1. HgGeF6 [P42/m]: r²SCAN mass density 6.62 g/cm3, formation energy ΔEcp relative to the most competing phases 36 meV atom⁻¹, cohesive energy 3.44 eV/atom
2. HOF [P2_12_12_1]: r2SCAN+rVV10 formation energy from the elements -0.48 eV/atom
3. LiGaTiSiO6 [Cm]: PBEsol mass density 4.44 g/cm3, formation energy ΔEcp relative to the most competing phases 119 meV atom⁻¹
4. TlSbO2 [Pbcm], gap: HSE06, wavelength: 248, period: 100, width: 30, height: 150: PBEsol with the gap of HSE06, with independent particles n (film, λ = 248 nm) 2.57, film k at 248 nm 1.88
5. Cr3Mn2Cu2Al3Si8 [P4/mmm]: r²SCAN shear modulus of elasticity 144 GPa, modulus of elasticity 345 GPa
6. intermetallic Zn3Al [R-3m]: r²SCAN mass density 6.27 g/cm3, formation energy ΔEcp relative to the most competing phases 24 meV atom⁻¹, cohesive energy 1.98 eV/atom, electronic DOS g(EF) 0.30 per eV per atom
7. Pd2Cu2H3 (palladium copper hydride) [Cmmm], (021) surface: PBEsol surface formation energy 0.74 J/m2
8. lead metatantalate (PbTa2O6) [Pnma], (010) surface: r²SCAN surface formation energy 0.79 J/m2
9. MgCdSb4 [F222], temperature: 600, bands: hse06, carriers: electrons, doping: 19: r2SCAN's bands fitted to HSE06's (with spin-orbit coupling) E_CBM − E_VBM of the bands used (HSE06+SOC) 0.94 eV
10. ZnThN2 (zinc thorium nitride) [Cm]: HSE06 formation energy from the elements -0.92 eV/atom
11. AgGaGeSiP4 [I-4]: r²SCAN shear modulus of elasticity 50 GPa, modulus of elasticity 126 GPa
12. Mg2IrTcO6 (magnesium iridium technetium oxide) [Pc], double counting: following, bands: r2scan, kelvin: 600: r2SCAN+DMFT at 600 K, paramagnetic, with an assumed rate for phonons (remark: with mostly assumed scattering) electrical resistivity at 600 K from dynamical mean-field theory 309 μΩ·cm, DFT+DMFT thermopower S(600 K) 26 μV K⁻¹